DFT results

TaZrPb$_{2}$O$_{6}$ [P4/mmm], substitutional N on the O site (N$_{\mathrm{O}}$) (next to 2 Ta), 16.7% N; DFT (PBEsol); density of states within about 0.4 eV of the Fermi level 0.003 states/eV per atom
NbAs2 [I4/mmm], (110) surface, 9.6 Å film; r2SCAN meta-GGA; work function 4.27 eV
AlNb2 [P63/mmc]; SevenNet-0 (machine-learned potential); formation energy -0.24 eV per atom
VWO$_{4}$ [Pmn2$_{1}$]; DFT (PBEsol); computed band gap 0.00 eV
PdAg3 [I4/mmm], (100) surface, 4.1 Å film; DFT (PBE) (remark: doubtful); density of states within about 0.2 eV of the Fermi level 0.435 states/eV per atom
ordered GaAs$_{0.4}$Sb$_{0.6}$, (100) thin film, about 8 Å thick ({110} on the underlying cubic axes), with N for the outermost As; DFT-LDA; ionization potential 4.84 eV
Sn$_{2}$CGe [R3m]; DFT (PBEsol); lattice constant a 3.901 Å; lattice constant c 19.84 Å
Zr2HfTiO8 [Immm]; DFT-LDA; energy of mixing from ZrTiO4 and ZrHfO4 in the Cmmm structure 2.465 meV/atom